vdW-DF-cx predicts that Pd3ScMg2 (P4/mmm, #123) has a density of states within about 0.2 eV of the Fermi energy of 0.463 states/eV per atom.

HSE12s+SOC gives Sn3RhIr2Mg3 (P-62m, #189) (on the lattice of Mg3Ir2RhGa3) a density of states within about 0.2 eV of the Fermi energy of 0.300 states/eV per atom.

LDA (VWN) predicts that MgPd3Ag2 (P-3m1) has a density of states within about 0.2 eV of the Fermi energy of 0.210 states/eV per atom.

HSE06 gives MoAs (P4/nmm, #129) (on the lattice of MoSi) a density of states within about 0.2 eV of the Fermi energy of 0.333 states/eV per atom and a mean Fermi speed of 7.641 10⁵ m/s.

MS2 gives NiLi (Pm-3m) a density of states within about 0.2 eV of the Fermi energy of 0.604 states/eV per atom and a mean Fermi speed of 5.409 10⁵ m/s.

WC predicts that ZnAuLaAs2 (P3m1, #156) has a density of states within about 0.2 eV of the Fermi energy of 0.067 states/eV per atom.

PBEsol gives Sb3Al2AsN2P2 (Cm, #8) a density of states within about 0.2 eV of the Fermi energy of 0.108 states/eV per atom.

PBEsol predicts that RhLa2 (R-3m, #166) (remark: doubtful: it relaxed to a cell whose proportions differ from the given one's by over 8%) has a density of states within about 0.2 eV of the Fermi energy of 1.041 states/eV per atom, a mean Fermi speed of 3.807 10⁵ m/s, a Voigt–Reuss–Hill shear modulus of 13.21 GPa, an E_Hill of 34.30 GPa, a single-crystal elastic constant C11 of 64.71 GPa and a single-crystal elastic constant C12 of 37.98 GPa.